Relaxed structures from a DFT study of interstitial H in amorphous In-Sb oxide (In:Sb = 5:1)

They can include metastable forms and reference structures, such as a clean host or a free molecule. Learned potentials proposed many of the starting structures, and made any amorphous part.

A periodic cell (HIn50O100Sb10, charge +1), relaxed in r2SCAN:
161
Lattice="12.8321 0 0 0 12.8321 0 0 0 12.8321" pbc="T T T"
O 3.108 0.977 0.098
O 8.785 5.564 0.177
O 8.718 9.892 0.374
In 4.625 12.386 0.362
Sb 12.319 12.179 0.543
O 5.571 5.261 0.661
O 6.046 10.601 0.679
In 2.989 9.648 0.758
O 11.634 10.317 0.756
In 5.25 3.085 1.041
O 0.961 3.52 0.957
In 10.428 6.679 1.329
O 12.59 7.275 1.438
O 8.359 12.501 1.438
In 11.704 2.851 1.536
O 5.821 1.028 1.57
O 6.711 7.806 1.585
In 1.996 1.787 1.713
In 0.969 5.556 1.746
O 7.242 3.338 1.827
In 7.346 5.558 1.802
In 4.701 6.988 1.815
O 3.537 11.375 1.84
O 0.942 12.707 1.766
Sb 8.079 1.55 1.938
In 9.72 10.789 2.044
O 11.476 4.88 2.142
O 3.632 3.004 2.229
O 2.97 6.008 2.168
O 1.395 9.99 2.211
O 11.153 12.385 2.158
O 9.83 2.186 2.419
O 10.431 8.699 2.526
In 12.499 8.982 2.589
In 6.377 9.812 2.563
O 4.164 8.954 2.684
O 8.988 6.219 2.914
Sb 2.018 11.695 3.042
O 0.011 2.005 3.117
O 2.904 0.575 3.372
O 5.654 5.692 3.401
O 8.26 10.145 3.425
In 5.021 0.687 3.57
In 3.631 4.507 3.571
O 7.475 1.14 3.728
In 10.327 4.834 3.899
O 5.723 11.509 3.904
In 11.673 0.332 4.024
O 1.44 5.039 3.991
In 9.163 8.209 4.119
O 0.472 11.765 4.278
O 5.992 8.691 4.423
O 5.26 2.514 4.646
Sb 4.223 9.494 4.621
O 2.798 10.781 4.602
In 0.611 3.177 4.745
O 0.172 8.623 4.669
In 7.733 12.038 4.653
O 9.974 12.032 4.731
O 10.684 6.749 4.792
O 2.572 2.78 5
O 9.285 3.408 5.025
O 11.759 4.136 5.308
O 3.119 8.124 5.421
In 5.963 6.122 5.462
O 10.532 9.33 5.516
In 7.353 2.605 5.599
O 4.046 4.952 5.614
In 2.201 6.251 5.598
O 7.928 7.413 5.609
O 11.657 1.538 5.755
In 0.837 10.296 5.864
Sb 11.787 7.76 6.005
O 7.231 0.578 6.199
Sb 4.041 2.73 6.241
O 8.196 10.685 6.207
O 7.316 4.774 6.41
In 6.8 9.117 6.4
O 4.848 10.047 6.407
Sb 10.585 3.093 6.534
O 0.289 6.368 6.473
Sb 10.127 11.044 6.457
O 4.065 0.797 6.629
O 12.061 11.373 6.693
In 8.908 6.157 7.013
O 5.51 7.428 7.066
O 5.721 2.858 7.208
O 2.255 10.389 7.333
O 10.498 7.418 7.447
O 12.721 8.775 7.444
O 1.286 0.934 7.512
O 8.899 2.534 7.457
O 10.386 4.774 7.516
O 10.097 12.756 7.496
In 5.917 0.375 7.722
In 12.128 0.425 7.713
O 2.811 6.644 7.673
In 3.583 8.715 7.67
O 2.971 3.321 7.767
In 2.777 12.335 7.836
O 11.887 2.752 8.017
O 9.931 10.219 8.271
O 7.293 9.006 8.414
In 7.098 3.976 8.529
In 0.882 6.965 8.473
O 4.643 12.003 8.742
In 8.792 0.827 8.77
In 1.131 2.625 8.751
O 7.526 11.912 8.792
In 3.357 5.001 8.894
O 8.005 6.055 8.894
In 11.152 8.633 9.007
O 6.89 1.713 9.124
In 6.24 7.254 9.061
O 1.1 4.807 9.182
O 5.421 5.193 9.177
In 11.588 4.704 9.291
O 1.95 8.481 9.514
Sb 8.293 10.268 9.454
O 4.611 8.652 9.616
O 12.114 6.818 9.806
O 2.101 11.931 9.797
O 12.472 0.595 9.853
O 9.305 8.662 10.251
In 4.954 10.801 10.312
O 9.701 1.774 10.389
O 2.178 2.428 10.55
O 12.366 3.213 10.644
O 10.07 5.035 10.605
In 1.264 10.226 10.603
O 12.108 9.449 10.703
O 7.301 3.852 10.751
O 9.187 11.304 10.843
O 3.459 5.632 10.927
O 6.832 10.034 10.896
In 8.917 6.673 10.96
In 6.386 1.838 11.09
In 3.203 7.687 11.06
Sb 11.452 1.514 11.213
O 6.767 7.004 11.202
In 1.848 0.48 11.338
In 5.552 5.073 11.376
In 1.308 3.998 11.605
O 6.039 12.673 11.588
O 4.946 3.055 11.848
In 9.083 3.744 11.849
In 12.689 7.508 11.895
In 10.369 9.774 11.91
O 3.662 10.849 11.898
O 1.662 8.698 12.179
O 0.872 11.565 12.186
O 10.849 12.672 12.191
H 8.838 1.278 12.279
O 10.597 7.593 12.297
O 0.933 5.821 12.38
In 7.685 11.588 12.426
In 6.466 8.659 12.506
O 0.069 1.241 12.64
O 8.079 1.783 12.633
O 10.67 2.691 12.623
O 4.361 8.124 12.796

A periodic cell (HIn50O100Sb10, charge +1), relaxed in HSE06:
161
Lattice="12.8321 0 0 0 12.8321 0 0 0 12.8321" pbc="T T T"
O 3.115 0.957 0.084
O 8.797 5.559 0.164
O 8.738 9.904 0.382
In 4.646 12.386 0.36
Sb 12.321 12.173 0.548
O 5.591 5.275 0.658
In 2.975 9.657 0.734
O 11.632 10.325 0.743
O 6.067 10.602 0.69
In 5.259 3.106 1.045
O 0.94 3.487 0.986
In 10.447 6.673 1.335
O 8.361 12.531 1.426
O 12.614 7.252 1.452
O 5.83 1.051 1.575
In 11.663 2.847 1.569
O 6.695 7.815 1.578
In 2.023 1.771 1.699
In 0.994 5.544 1.726
In 7.362 5.568 1.79
In 4.704 6.994 1.804
O 3.534 11.363 1.812
O 0.95 12.708 1.758
Sb 8.056 1.564 1.942
O 7.226 3.351 1.854
In 9.728 10.79 2.037
O 2.988 5.985 2.136
O 3.636 3.018 2.223
O 11.465 4.872 2.16
O 1.386 10.003 2.194
O 11.18 12.353 2.183
O 9.802 2.184 2.395
O 10.457 8.699 2.528
In 12.515 8.966 2.582
In 6.385 9.842 2.578
O 4.143 8.93 2.688
O 9 6.227 2.9
Sb 2.036 11.691 3.026
O 12.809 1.993 3.132
O 2.933 0.561 3.338
O 5.646 5.708 3.413
O 8.282 10.136 3.413
In 5.045 0.699 3.566
In 3.653 4.52 3.56
O 7.496 1.167 3.74
In 10.338 4.864 3.923
O 5.792 11.571 3.871
In 11.681 0.311 4.048
O 1.478 5.034 3.986
In 9.18 8.223 4.118
O 0.519 11.795 4.283
O 5.99 8.731 4.407
Sb 4.19 9.422 4.613
O 2.825 10.755 4.559
O 5.248 2.492 4.67
In 0.628 3.192 4.7
O 0.147 8.675 4.676
In 7.746 12.061 4.664
O 10.711 6.774 4.781
O 9.97 12.034 4.758
O 9.296 3.436 5.03
O 2.555 2.759 5.053
O 11.776 4.113 5.3
O 3.097 8.077 5.411
In 5.977 6.095 5.47
O 10.516 9.33 5.543
In 7.371 2.598 5.617
O 4.046 4.931 5.605
In 2.211 6.208 5.625
O 7.942 7.417 5.601
O 11.605 1.514 5.772
In 0.821 10.33 5.86
Sb 11.789 7.785 6.005
O 7.206 0.582 6.21
O 8.187 10.685 6.2
Sb 4.043 2.736 6.256
O 7.331 4.774 6.417
In 6.796 9.111 6.392
O 4.821 9.991 6.382
Sb 10.595 3.088 6.521
O 0.301 6.407 6.457
Sb 10.111 11.043 6.471
O 4.057 0.829 6.709
O 12.041 11.387 6.68
In 8.909 6.161 7.019
O 5.531 7.412 7.048
O 5.729 2.889 7.196
O 2.256 10.409 7.298
O 8.927 2.509 7.431
O 10.514 7.399 7.437
O 10.382 4.764 7.5
O 12.702 8.784 7.451
O 10.086 12.719 7.535
O 1.268 0.919 7.565
In 5.913 0.378 7.744
In 12.105 0.433 7.722
O 2.809 6.649 7.685
In 3.562 8.726 7.668
O 2.999 3.348 7.788
In 2.767 12.337 7.867
O 11.903 2.764 7.993
O 9.909 10.191 8.268
O 7.276 9.028 8.416
In 7.065 3.999 8.53
In 0.876 6.978 8.461
In 1.146 2.65 8.722
O 4.645 11.982 8.742
In 8.786 0.839 8.768
O 7.539 11.914 8.821
In 3.345 5.022 8.925
O 7.993 6.066 8.883
In 6.239 7.263 9.05
In 11.134 8.616 9.004
O 6.883 1.719 9.126
O 1.078 4.807 9.148
O 5.416 5.209 9.182
In 11.585 4.7 9.267
O 1.949 8.498 9.497
Sb 8.294 10.263 9.463
O 4.61 8.666 9.589
O 12.381 0.545 9.85
O 12.126 6.814 9.794
O 2.082 11.912 9.814
O 9.299 8.643 10.252
In 4.97 10.793 10.307
O 9.675 1.753 10.416
O 2.115 2.414 10.558
O 12.315 3.187 10.617
O 10.069 5.05 10.579
In 1.22 10.217 10.596
O 7.316 3.867 10.738
O 12.093 9.425 10.693
O 3.499 5.698 10.915
O 6.832 10.034 10.902
O 9.194 11.264 10.857
In 8.903 6.666 10.96
In 3.222 7.728 11.036
In 6.416 1.854 11.097
Sb 11.43 1.487 11.217
O 6.765 7.021 11.197
In 1.841 0.459 11.344
In 5.562 5.087 11.375
O 6.078 12.698 11.618
In 1.191 3.908 11.65
In 9.111 3.749 11.825
O 4.984 3.07 11.857
In 12.695 7.473 11.875
In 10.372 9.745 11.917
O 3.702 10.852 11.897
O 1.657 8.683 12.156
O 0.861 11.548 12.19
O 10.841 12.684 12.235
H 8.825 1.314 12.309
O 10.621 7.579 12.309
O 0.889 5.761 12.372
In 7.703 11.584 12.435
In 6.448 8.667 12.513
O 0.078 1.217 12.597
O 10.695 2.7 12.616
O 8.08 1.836 12.654
O 4.349 8.145 12.793

A periodic cell (HIn50O100Sb10, charge +1), relaxed in r2SCAN:
161
Lattice="12.8321 0 0 0 12.8321 0 0 0 12.8321" pbc="T T T"
O 3.117 0.979 0.104
O 8.8 5.496 0.201
In 4.641 12.381 0.331
O 8.765 9.946 0.364
Sb 12.352 12.188 0.538
O 5.597 5.239 0.629
O 6.091 10.611 0.649
In 3.021 9.656 0.77
O 11.66 10.337 0.81
In 5.287 3.053 1.038
O 0.928 3.497 0.975
In 10.426 6.666 1.325
O 12.602 7.278 1.412
O 8.408 12.573 1.392
O 6.749 7.786 1.544
O 5.747 0.974 1.587
In 11.686 2.855 1.563
In 2.018 1.8 1.722
In 0.976 5.559 1.734
In 4.718 6.977 1.746
In 7.353 5.498 1.808
O 3.539 11.416 1.845
O 0.932 12.75 1.789
Sb 8.079 1.633 1.864
In 9.752 10.853 2.028
O 11.487 4.896 2.148
O 11.151 12.496 2.121
O 3.614 3.063 2.184
O 7.099 3.35 2.192
O 2.968 6.054 2.158
O 1.418 9.994 2.204
O 9.77 2.385 2.466
O 10.445 8.719 2.518
In 6.404 9.723 2.501
In 12.517 8.983 2.57
O 4.227 8.98 2.655
O 8.977 6.241 2.919
Sb 2.001 11.7 3.037
O 12.823 2.038 3.18
O 2.86 0.588 3.413
O 5.654 5.741 3.351
O 8.26 10.162 3.374
In 4.964 0.558 3.515
In 3.643 4.541 3.542
O 7.52 1.012 3.661
In 10.256 4.808 3.853
O 5.63 11.341 3.913
In 11.687 0.344 4.035
O 1.435 5.097 3.967
In 9.227 8.233 4.124
O 0.442 11.737 4.258
O 6.002 8.619 4.447
O 5.208 2.37 4.592
O 0.241 8.603 4.64
Sb 4.306 9.614 4.588
O 2.795 10.81 4.598
In 7.768 11.929 4.582
In 0.607 3.296 4.736
O 10.016 11.981 4.699
O 10.716 6.736 4.79
O 2.566 2.854 5.049
O 9.054 3.558 5.104
O 11.639 4.09 5.266
In 5.903 6.353 5.345
In 7.282 2.31 5.425
O 3.215 8.197 5.406
O 10.611 9.321 5.521
O 4.079 5.039 5.552
In 2.261 6.34 5.557
O 8.004 7.53 5.633
O 11.459 1.518 5.784
H 7.986 4.566 5.773
In 0.859 10.298 5.862
Sb 11.861 7.739 5.973
O 7.132 0.379 6.135
Sb 4.086 2.721 6.231
O 8.259 10.645 6.176
O 7.359 5.055 6.373
O 0.345 6.334 6.443
In 6.818 9.158 6.43
O 4.911 10.124 6.402
Sb 10.17 11.034 6.455
Sb 10.494 3.11 6.557
O 4.096 0.827 6.737
O 12.091 11.402 6.706
O 5.878 2.986 6.99
In 8.945 6.38 7.127
O 5.534 7.473 7.081
O 2.286 10.422 7.319
O 8.802 2.492 7.439
O 12.807 8.768 7.406
O 1.254 0.976 7.478
O 10.267 4.78 7.54
O 10.652 7.407 7.483
O 10.054 12.724 7.51
In 5.92 0.186 7.742
In 12.082 0.469 7.705
O 2.847 6.683 7.655
In 3.622 8.765 7.651
O 3.089 3.303 7.8
In 2.736 12.369 7.869
O 11.873 2.818 7.979
O 9.98 10.181 8.257
O 7.4 8.918 8.406
In 7.154 3.925 8.495
In 0.92 6.949 8.465
In 1.153 2.655 8.723
O 4.591 11.883 8.744
In 8.752 0.777 8.807
O 7.521 11.822 8.766
In 3.393 5.03 8.871
O 8.03 6.043 8.935
In 11.252 8.662 9.022
O 6.807 1.628 9.083
O 1.127 4.8 9.136
O 5.468 5.165 9.115
In 6.249 7.227 9.075
In 11.563 4.692 9.294
O 1.969 8.494 9.518
Sb 8.35 10.209 9.455
O 4.651 8.655 9.605
O 12.4 0.572 9.809
O 12.155 6.805 9.814
O 2.033 11.969 9.799
O 9.376 8.636 10.259
In 5.017 10.774 10.345
O 9.686 1.796 10.351
O 2.169 2.424 10.538
O 12.35 3.181 10.622
In 1.322 10.227 10.644
O 7.32 3.822 10.654
O 10.089 4.976 10.667
O 12.158 9.45 10.742
O 9.219 11.306 10.8
O 3.531 5.668 10.885
O 6.891 10.002 10.882
In 8.95 6.628 10.998
In 3.239 7.701 11.047
In 6.434 1.834 11.11
Sb 11.417 1.468 11.201
O 6.799 6.979 11.204
In 5.584 5.031 11.342
In 1.859 0.487 11.355
O 6.061 12.645 11.55
In 1.252 3.934 11.627
O 4.953 3.042 11.841
In 9.061 3.617 11.854
In 12.718 7.487 11.907
In 10.411 9.79 11.918
O 3.66 10.841 11.88
O 10.906 12.574 12.139
O 1.698 8.672 12.2
O 10.611 7.586 12.306
O 0.945 11.535 12.251
O 0.961 5.786 12.37
In 7.752 11.657 12.41
In 6.515 8.656 12.478
O 0.094 1.213 12.578
O 10.683 2.6 12.646
O 7.835 2.062 12.773
O 4.403 8.15 12.773

A periodic cell (HIn50O100Sb10, charge +1), relaxed in HSE06:
161
Lattice="12.8321 0 0 0 12.8321 0 0 0 12.8321" pbc="T T T"
O 3.098 0.953 0.066
O 8.8 5.478 0.197
In 4.629 12.372 0.312
O 8.752 9.912 0.379
Sb 12.322 12.198 0.542
O 5.628 5.234 0.607
O 6.088 10.592 0.652
In 3.035 9.641 0.796
O 11.64 10.348 0.774
In 5.302 3.063 1.039
O 0.92 3.482 1.009
In 10.437 6.621 1.324
O 12.601 7.248 1.442
O 8.386 12.548 1.382
O 6.751 7.79 1.528
O 5.731 0.97 1.573
In 11.647 2.846 1.597
In 2.051 1.793 1.682
In 1.01 5.559 1.726
In 4.747 6.964 1.731
Sb 8.064 1.597 1.847
In 7.374 5.48 1.811
O 3.516 11.427 1.83
O 0.917 12.765 1.776
In 9.747 10.836 2.011
O 2.995 6.06 2.14
O 3.626 3.083 2.18
O 7.113 3.322 2.169
O 11.454 4.869 2.178
O 1.401 10.017 2.206
O 11.165 12.432 2.161
O 9.763 2.264 2.436
O 10.466 8.753 2.534
In 6.424 9.708 2.494
In 12.527 8.972 2.56
O 4.241 8.988 2.655
O 9.004 6.25 2.913
Sb 1.989 11.723 3.024
O 12.778 2.039 3.212
O 5.72 5.743 3.31
O 2.865 0.604 3.375
O 8.263 10.175 3.381
In 4.968 0.528 3.483
In 3.65 4.56 3.536
O 7.501 0.994 3.653
In 10.293 4.875 3.916
O 1.439 5.114 3.926
O 5.627 11.327 3.901
In 11.669 0.346 4.059
In 9.258 8.263 4.131
O 0.471 11.793 4.278
O 5.999 8.627 4.446
O 5.19 2.283 4.628
Sb 4.325 9.657 4.571
O 2.818 10.848 4.565
In 7.787 11.932 4.596
In 0.635 3.334 4.68
O 0.221 8.671 4.654
O 10.755 6.786 4.786
O 10.01 11.998 4.756
O 2.594 2.926 5.11
O 9.079 3.554 5.092
O 11.668 4.07 5.28
In 5.908 6.397 5.302
In 7.291 2.292 5.427
O 4.057 5.244 5.447
O 3.208 8.276 5.394
In 2.272 6.417 5.521
O 8.038 7.562 5.631
O 10.606 9.343 5.559
H 7.973 4.583 5.73
O 11.402 1.496 5.815
In 0.866 10.344 5.859
Sb 11.868 7.79 5.986
O 7.117 0.372 6.144
O 8.264 10.662 6.198
Sb 4.096 2.61 6.266
O 7.364 5.087 6.319
O 0.373 6.406 6.404
In 6.839 9.163 6.428
O 4.943 10.141 6.38
Sb 10.172 11.049 6.493
Sb 10.499 3.104 6.551
O 12.09 11.422 6.718
O 4.106 0.769 6.809
O 5.877 3.033 6.941
In 8.946 6.377 7.116
O 5.556 7.495 7.066
O 2.303 10.419 7.297
O 8.802 2.5 7.423
O 12.789 8.788 7.433
O 1.268 0.965 7.546
O 10.271 4.776 7.515
O 10.658 7.396 7.472
O 2.85 6.732 7.648
In 3.659 8.778 7.606
O 10.069 12.704 7.581
In 12.085 0.486 7.736
In 5.956 0.098 7.772
O 3.153 3.295 7.811
In 2.73 12.335 7.93
O 11.871 2.819 7.975
O 9.974 10.161 8.275
In 0.924 6.967 8.448
O 7.382 8.947 8.421
In 7.123 3.942 8.484
In 1.178 2.692 8.704
In 8.754 0.82 8.804
In 3.391 5.066 8.838
O 4.599 11.841 8.772
O 7.569 11.831 8.811
O 8.006 6.038 8.898
In 11.24 8.633 9.031
O 6.789 1.612 9.071
O 1.147 4.809 9.05
O 5.46 5.176 9.103
In 6.244 7.234 9.061
In 11.546 4.693 9.277
Sb 8.361 10.197 9.477
O 1.923 8.477 9.576
O 4.628 8.65 9.584
O 12.367 0.573 9.839
O 12.163 6.773 9.795
O 2.022 11.923 9.834
O 9.367 8.597 10.26
O 9.681 1.802 10.366
In 5 10.725 10.364
O 2.117 2.422 10.548
O 12.328 3.198 10.603
O 7.305 3.809 10.633
O 10.047 4.966 10.625
In 1.286 10.198 10.689
O 12.139 9.395 10.758
O 9.232 11.237 10.848
O 3.554 5.697 10.85
O 6.884 9.989 10.885
In 8.927 6.604 10.992
In 3.233 7.707 11.05
In 6.437 1.819 11.105
Sb 11.406 1.49 11.217
O 6.799 6.978 11.185
In 1.808 0.481 11.338
In 5.57 5.018 11.326
O 6.07 12.639 11.567
In 1.182 3.873 11.678
In 9.047 3.609 11.841
O 4.976 3.03 11.85
In 12.726 7.454 11.891
In 10.395 9.715 11.941
O 3.667 10.811 11.902
O 1.695 8.654 12.24
O 0.887 11.551 12.236
O 10.87 12.652 12.192
O 10.629 7.539 12.317
O 0.941 5.747 12.372
In 7.741 11.621 12.416
In 6.505 8.641 12.473
O 0.085 1.227 12.57
O 10.714 2.674 12.633
O 7.842 2.046 12.764
O 4.403 8.14 12.77

A periodic cell (HIn50O100Sb10, charge -1), relaxed in r2SCAN:
161
Lattice="12.8321 0 0 0 12.8321 0 0 0 12.8321" pbc="T T T"
O 3.254 1.002 0.17
O 8.812 5.537 0.153
O 8.855 10.001 0.378
In 4.807 12.416 0.431
In 2.758 9.902 0.464
Sb 12.468 12.077 0.519
O 6.163 10.652 0.69
O 5.543 5.338 0.784
O 11.769 10.248 0.762
O 0.961 3.363 0.951
In 5.3 3.144 1.093
In 10.476 6.7 1.275
O 12.611 7.293 1.353
O 8.455 12.613 1.458
O 5.875 1.075 1.627
In 11.718 2.788 1.564
O 6.559 7.811 1.626
In 0.872 5.498 1.654
O 2.904 5.744 1.705
In 2.082 1.748 1.774
In 7.386 5.618 1.775
O 3.559 11.364 1.753
O 1.031 12.685 1.762
Sb 8.078 1.682 1.906
In 4.449 7.095 1.872
O 7.151 3.45 2.117
O 11.547 4.862 2.092
In 9.757 10.857 2.095
O 11.253 12.417 2.098
O 1.451 9.969 2.2
O 3.724 2.929 2.336
O 9.796 2.472 2.404
O 10.454 8.745 2.507
In 12.521 8.984 2.538
In 6.315 9.849 2.601
O 9.075 6.271 2.828
O 4.142 9.054 2.791
Sb 2.115 11.649 3.048
O 0.044 1.979 3.153
O 2.963 0.538 3.387
O 8.252 10.127 3.387
In 3.451 4.526 3.516
In 5.069 0.744 3.624
O 7.605 1.19 3.737
H 6.655 5.551 3.733
In 10.3 4.778 3.806
O 5.792 11.6 3.872
In 11.765 0.263 4.021
O 1.432 5.082 3.952
O 4.247 6.433 3.988
In 9.193 8.198 4.089
O 0.544 11.716 4.256
O 6.02 8.752 4.474
O 0.189 8.642 4.601
O 2.895 10.842 4.648
O 10.028 11.943 4.625
In 7.766 12.06 4.618
O 5.314 2.522 4.694
O 10.775 6.717 4.668
Sb 4.21 9.434 4.717
In 0.606 3.23 4.756
O 2.547 2.781 4.997
O 9.244 3.497 5.061
O 11.721 4.127 5.279
In 5.931 6.053 5.414
In 2.444 6.296 5.548
O 10.553 9.265 5.489
In 7.367 2.589 5.594
O 7.994 7.403 5.611
O 2.89 8.344 5.623
O 11.585 1.507 5.71
O 4.106 4.729 5.819
Sb 11.855 7.693 5.915
In 0.895 10.243 5.86
O 7.212 0.551 6.188
O 8.213 10.663 6.151
Sb 4.043 2.757 6.254
O 0.43 6.356 6.356
In 6.835 9.082 6.409
Sb 10.138 10.978 6.394
O 4.043 0.792 6.542
Sb 10.564 3.08 6.519
O 7.285 4.74 6.535
O 4.865 10.033 6.486
O 12.067 11.343 6.613
In 8.893 6.12 7.025
O 5.531 7.387 7.031
O 5.729 2.741 7.28
O 8.922 2.439 7.425
O 10.57 7.315 7.358
O 12.742 8.727 7.382
O 2.219 10.475 7.402
O 10.035 12.68 7.406
O 1.237 0.943 7.457
In 12.075 0.406 7.618
O 10.352 4.721 7.563
In 5.894 0.501 7.725
O 2.884 6.596 7.689
In 3.544 8.771 7.749
In 2.769 12.413 7.806
O 11.907 2.733 7.948
O 3.016 3.195 7.876
O 9.923 10.145 8.21
In 0.911 6.887 8.383
O 7.296 8.97 8.42
In 7.089 3.93 8.571
In 8.8 0.735 8.774
In 1.138 2.563 8.767
O 7.456 11.833 8.803
O 4.591 12.237 8.842
In 3.373 4.943 8.911
O 8.05 6.099 8.946
In 11.124 8.552 8.931
In 6.23 7.226 9.046
O 1.08 4.753 9.136
O 6.965 1.698 9.207
O 5.436 5.178 9.207
In 11.612 4.619 9.299
O 1.978 8.476 9.393
Sb 8.32 10.217 9.449
O 4.659 8.721 9.629
O 12.213 0.318 9.706
O 12.142 6.791 9.731
O 1.974 11.988 9.743
O 9.325 8.626 10.242
In 5.161 10.963 10.28
O 9.703 1.718 10.382
In 1.169 10.227 10.379
O 12.413 2.99 10.52
O 2.226 2.328 10.563
O 12.084 9.449 10.591
O 7.367 3.932 10.745
O 10.164 4.969 10.688
O 9.238 11.313 10.762
O 3.484 5.687 10.919
O 6.901 10.018 10.934
In 8.908 6.592 10.966
In 3.252 7.731 10.996
Sb 11.453 1.306 11.148
In 6.536 1.908 11.202
O 6.722 7.02 11.239
In 2.12 0.345 11.414
In 5.57 5.109 11.432
O 6.185 12.711 11.611
In 1.238 3.787 11.651
In 12.678 7.428 11.8
O 3.778 11.098 11.797
O 5.008 3.108 11.896
In 9.171 3.589 11.867
In 10.437 9.815 11.882
O 1.611 8.642 11.999
O 10.609 7.604 12.244
O 10.976 12.43 12.158
O 0.655 5.605 12.305
O 1.117 11.335 12.281
O 0.214 1.013 12.425
In 7.851 11.687 12.444
In 6.365 8.692 12.534
O 10.829 2.518 12.593
O 7.973 2.058 12.787
O 4.242 8.297 12.818

A periodic cell (HIn50O100Sb10, charge -1), relaxed in HSE06:
161
Lattice="12.8321 0 0 0 12.8321 0 0 0 12.8321" pbc="T T T"
O 3.246 0.977 0.138
O 8.82 5.535 0.148
O 8.858 9.986 0.386
In 4.802 12.403 0.418
In 2.746 9.9 0.451
Sb 12.463 12.069 0.525
O 11.78 10.242 0.718
O 6.165 10.64 0.696
O 5.563 5.337 0.786
O 0.948 3.342 0.983
In 5.32 3.152 1.095
In 10.484 6.689 1.276
O 12.608 7.273 1.376
O 8.443 12.605 1.437
O 5.868 1.079 1.609
In 11.684 2.785 1.593
In 0.876 5.492 1.641
O 6.554 7.813 1.612
In 2.113 1.734 1.748
O 2.888 5.781 1.724
O 3.546 11.352 1.729
In 7.406 5.612 1.774
O 1.029 12.692 1.756
Sb 8.07 1.661 1.89
In 4.463 7.096 1.863
O 7.168 3.438 2.097
O 11.543 4.849 2.124
In 9.748 10.846 2.081
O 11.279 12.333 2.138
O 1.432 9.993 2.186
O 3.719 2.962 2.31
O 9.795 2.361 2.387
O 10.475 8.768 2.514
In 12.528 8.98 2.528
In 6.327 9.856 2.607
O 9.098 6.283 2.823
O 4.149 9.037 2.791
Sb 2.126 11.653 3.036
O 0.001 1.971 3.171
O 3.001 0.529 3.345
O 8.265 10.123 3.385
In 3.461 4.55 3.494
In 5.106 0.748 3.608
O 7.588 1.189 3.723
H 6.714 5.518 3.747
O 5.832 11.625 3.849
In 10.343 4.849 3.864
In 11.752 0.256 4.041
O 1.463 5.077 3.976
O 4.317 6.412 3.955
In 9.216 8.225 4.095
O 0.588 11.772 4.269
O 6.027 8.78 4.467
O 0.168 8.706 4.612
O 2.912 10.806 4.602
In 7.769 12.071 4.636
O 5.31 2.498 4.716
In 0.62 3.229 4.724
O 10.82 6.768 4.657
Sb 4.201 9.385 4.706
O 10.012 11.965 4.672
O 2.534 2.751 5.027
O 9.275 3.512 5.045
O 11.753 4.117 5.296
In 5.952 6.026 5.403
O 10.545 9.283 5.522
In 7.387 2.59 5.596
In 2.449 6.266 5.576
O 8.033 7.411 5.608
O 2.905 8.294 5.608
O 11.555 1.493 5.729
O 4.094 4.724 5.786
In 0.873 10.299 5.849
Sb 11.864 7.74 5.927
O 7.19 0.565 6.192
O 8.207 10.665 6.155
Sb 4.035 2.764 6.256
O 0.437 6.413 6.349
In 6.839 9.067 6.404
Sb 10.123 10.991 6.418
Sb 10.574 3.075 6.508
O 7.304 4.723 6.537
O 4.847 9.976 6.468
O 4.022 0.823 6.606
O 12.048 11.369 6.609
In 8.894 6.127 7.039
O 5.583 7.351 7.007
O 5.714 2.763 7.282
O 8.943 2.415 7.386
O 10.589 7.303 7.353
O 12.726 8.754 7.398
O 2.225 10.499 7.351
O 1.224 0.936 7.526
O 10.343 4.711 7.549
O 10.037 12.659 7.458
In 12.062 0.417 7.646
In 5.881 0.532 7.731
O 2.88 6.607 7.702
In 3.512 8.793 7.74
In 2.763 12.416 7.835
O 11.902 2.736 7.941
O 3.017 3.242 7.873
O 9.906 10.129 8.215
In 0.902 6.907 8.376
O 7.282 8.992 8.424
In 7.048 3.952 8.571
In 8.793 0.758 8.772
In 1.141 2.606 8.75
O 7.49 11.842 8.843
O 4.611 12.202 8.816
In 3.361 4.968 8.932
O 8.032 6.11 8.937
In 11.111 8.545 8.932
In 6.222 7.237 9.034
O 1.046 4.769 9.092
O 6.957 1.711 9.206
O 5.425 5.193 9.213
In 11.6 4.623 9.28
O 1.97 8.5 9.385
Sb 8.323 10.211 9.461
O 4.648 8.716 9.596
O 12.168 0.302 9.73
O 12.15 6.796 9.729
O 1.983 11.958 9.762
O 9.316 8.6 10.238
In 5.171 10.971 10.281
O 9.691 1.708 10.4
In 1.137 10.221 10.396
O 12.38 2.983 10.5
O 2.179 2.339 10.568
O 12.067 9.44 10.584
O 7.369 3.939 10.732
O 10.147 4.973 10.661
O 9.246 11.257 10.799
O 3.506 5.734 10.906
O 6.891 10.008 10.932
In 8.886 6.579 10.956
In 3.259 7.762 10.976
Sb 11.436 1.306 11.162
In 6.555 1.907 11.207
O 6.716 7.023 11.235
In 2.083 0.352 11.4
In 5.57 5.115 11.432
O 6.196 12.712 11.622
In 1.142 3.718 11.695
In 12.683 7.399 11.788
O 3.801 11.066 11.796
O 5.043 3.113 11.905
In 9.175 3.592 11.853
In 10.43 9.766 11.894
O 1.6 8.631 11.989
O 10.961 12.482 12.211
O 0.635 5.571 12.308
O 10.63 7.582 12.252
O 1.105 11.343 12.279
O 0.21 1.01 12.412
In 7.847 11.658 12.446
In 6.342 8.689 12.534
O 10.859 2.567 12.583
O 7.982 2.068 12.782
O 4.228 8.298 12.809
